* ErZrCo2 (space group Fm-3m, cubic), (110) plane strained biaxially by +3%: PBEsol ρ 9.365 g/cc, nearest-neighbor distance averaged over all atoms 2.728 angstrom, minimum first-shell distance around Co 2.719 angstrom, distance from cobalt to the furthest atom in its first coordination sphere 2.860 angstrom, out-of-plane strain normal to (110) -2.930 %